We ran r²SCAN on monoclinic In<sub>4</sub>La<sub>3</sub>Li<sub>2</sub> in C2/m, No. 12 and found that its electrons per atom (filled shells, La 5d) is 2.2, its band centre from the Fermi level (filled shells, La 5d) is -1.66 eV, its electrons per atom (filled shells, La 4f) is 0.1, its band centre from the Fermi level (filled shells, La 4f) is -1.06 eV, its electrons per atom (filled shells, In 5s) is 1.2 and its band centre from the Fermi level (filled shells, In 5s) is -5.47 eV.
We ran r2SCAN+U on tetragonal Mn<sub>2</sub>Ca<sub>3</sub>Si<sub>3</sub>O<sub>12</sub> in I4<sub>1</sub>/a, No. 88 and found that its elastic constant (C16) is -2.2 GPa.
When Ba5CrN5 in C2/m is calculated with r2SCAN+rVV10, the bulk modulus is 38 GPa.
We ran r²SCAN on tetragonal SnMgHo in I4/mmm, No. 139 and found that its field gradient Vzz (Mg) is 0.47 ×10²¹ V/m², its field gradient's asymmetry (Mg) is 0.23, its quadrupole coupling size (Mg) is 2.28 MHz, its highest NQR line (Mg) is 0.677 MHz, its field gradient Vzz (Sn) is 6.53 ×10²¹ V/m² and its field gradient's asymmetry (Sn) is 0.00.
We ran r²SCAN on tetragonal Ga<sub>2</sub>Pt<sub>2</sub>Sr in P4/nmm, No. 129 and found that its reflectance (450 nm) is 56 %, its reflectance (550 nm) is 61 %, its reflectance (633 nm) is 63 % and its reflectance (650 nm) is 63 %.
We ran r2SCAN+rVV10 on orthorhombic GaPoI in Pnnm, No. 58 and found that its mean Bader charge (Ga) is 0.60 e, its mean Bader charge (Po) is -0.15 e and its mean Bader charge (I) is -0.45 e.
We ran r²SCAN on tetragonal Au<sub>2</sub>Pd<sub>5</sub>Y in I4/mmm, No. 139 and found that its shear modulus is 46.2 GPa, its Young's modulus is 126 GPa, its Poisson ratio is 0.36, its density is 12.6 g/cm³, its hydrostatic bulk modulus is 149 GPa and its universal anisotropy index is 1.2.
When monoclinic Ga<sub>2</sub>Pd<sub>8</sub>Sc in C2/m, No. 12 is calculated with r²SCAN, the electrons per atom (filled shells, Ga 4p) is 2.1 and the band centre from the Fermi level (filled shells, Ga 4p) is -3.87 eV.